1. Sc3As2S [Immm]: PET-MAD-S 1.6 (machine-learned potential) V/N 19.6 Å³/atom
2. Al2BPAs2 [P3m1]: r2SCAN frequency of the lowest Γ-point optical mode (negative values denote imaginary frequencies) 70.41 1/cm
3. Y3N2 [R-3m], V_Y[0] center (3-fold site), N-rich environment, 35 atoms per supercell: HSE06 (remark: doubtful: it includes the strain energy of another functional's geometry) E_f 0.09 eV
4. NiSeS [P213], (001) surface, 8.5 Å film: HSE06 (remark: doubtful) theoretical band gap 0.36 eV
5. CaLaRh2 [P4/mmm], Rh_La[0] center, 32-atom supercell: r2SCAN average outward breathing displacement of the defect's nearest neighbours -0.164 Å, largest host-atom relaxation distance 0.211 Å
6. 1T-TiSSe: rev-vdW-DF2 Fermi-surface average of vF 3.357 10⁵ m/s
7. Ti2Al3 [P4/m]: HSE06 D(E) averaged from about 0.2 eV below to about 0.2 eV above EF 0.460 states/eV per atom
8. SrCaNiZn [R3m], Zn_Ni[0] center, 28-atom supercell: PBEsol+DMFT highest long-lived on-site d-electron moment in the paramagnetic (PM) phase 0.036 μ_B, instantaneous d-shell moment (maximum over sites) 0.837 μ_B
9. (1 0 0)-oriented Sr2Ti2As2OF2 surface [I4/mmm], thickness t = 8.0 Å: HSE06 theoretical band gap 0.33 eV
10. Cs2ZrSe3 [Cmcm], V_Se[0] center (6-fold site), 24-atom supercell: HSE06 theoretical max. energy gap near EF 2.081 eV, theoretical energy gap between occupied and unoccupied states 0.841 eV
11. (1 0 0)-oriented In2AlAsSb2 surface [I-4m2], thickness t = 6.6 Å: r2SCAN ionization potential 4.92 eV
12. Ga6N3As2Sb [Cm]: optPBE-vdW D(E) averaged from about 0.4 eV below to about 0.4 eV above EF 0.113 states/eV per atom
13. ordered In0.5Ga0.5S0.5Te0.5 [R3m]: HISS theoretical band gap 1.67 eV
14. ordered Zr0.8Ti0.2C [C2/m]: PBEsol D(E) averaged from about 0.4 eV below to about 0.4 eV above EF 0.169 states/eV per atom
15. Hf2S [P-3m1]: r2SCAN C33 222.4 GPa, C44 100.4 GPa, Poisson's ratio νH in the Hill approximation 0.292, isotropic aggregate VP 4.520 km s⁻¹, shear sound speed (polycrystalline) 2.451 km s⁻¹, θD^el 303.5 K
16. Ti3W3Al2 [R32]: HSE06 D(E) averaged from about 0.2 eV below to about 0.2 eV above EF 0.683 states/eV per atom